Computed values

Within DD-PBE0 on HSE06 geometries, O on C's site next to P on Si's site in 4H-SiC in P63mc (4H polytype, charge +2, spin 1/2, on the hexagonal site of C and the quasi-cubic site of Si, about Cs symmetry) is found to have a N↑ − N↓ summed over all C atoms of 0.27 electrons, a N↑ − N↓ summed over all O atoms of 0.09 electrons, a N↑ − N↓ summed over all P atoms of 0.48 electrons and a N↑ − N↓ summed over all Si atoms of 0.16 electrons.